1. Cd3ZnS3Se (P3m1): MACE-MPA-0 (machine-learned potential) (remark: without LO-TO splitting) highest phonon wavenumber at q = 0 (without LO–TO splitting) 298 1/cm